SevenNet-0 (machine-learned potential) gives a neutral vacant Au site (Va_Au) in Au2Ag [Immm, no. 71] (27-atom supercell, Ag-rich conditions) a formation enthalpy of 0.5 eV.
MACE-MPA-0 (machine-learned potential) predicts that a neutral Si antisite on the N site (Si_N) (site 4 of 4) in α-silicon nitride (28-atom supercell, Si-rich conditions) has a formation enthalpy of 4.2 eV.
r²SCAN+D3(BJ)-ATM predicts that a neutral vacant Y site (Va_Y) in Y2Zr2O7 (yttrium zirconate) [Fd-3m, no. 227] (44-atom cell, μ_i = μ_i(pure element)) (remark: doubtful: it includes the strain energy of another functional's geometry) has a formation enthalpy of 15.4 eV.
PBE+D4 gives neutral interstitial S (S_i) in RbLuS2 [R-3m, no. 166] (28-atom cell, μ_i = μ_i(pure element)) a formation enthalpy of 1.3 eV.
LDA predicts that a neutral vacant Si site (Va_Si) in HfSiS [P4/nmm, no. 129] (24-atom supercell at -1% equibiaxial strain parallel to (001), pure elements as reservoirs) (remark: doubtful: it includes the strain energy of another functional's geometry) has a formation enthalpy of 2.4 eV.
LDA gives a neutral vacant Cu site (Va_Cu) in BaCuP [P63/mmc, no. 194] (24-atom cell, μ_i = μ_i(pure element)) a formation enthalpy of 0.9 eV.
r2SCAN gives a neutral N interstitial defect (N_i) in hexagonal manganese telluride (36-atom supercell, Mn-rich conditions) (remark: doubtful: it includes the strain energy of another functional's geometry) a formation enthalpy of 2.6 eV.
MACE-MPA-0 (machine-learned potential) gives a neutral Si antisite on the Ni site (Si_Ni) (site 1 of 3) in PtNi3Ge2Si2 [Pm, no. 6] (32-atom cell, μ_i = μ_i(pure element)) a formation enthalpy of 2.2 eV.